Crystal	Theory	Remark	Segregation energy relative to the most stable site in bulk Ir (negative = favourable) [eV]
H diffusion along the Σ9 (221)[1-10] symmetric tilt grain boundary in fcc Ir	RPBE	the same calculation in r2SCAN missed its lab check	-0.78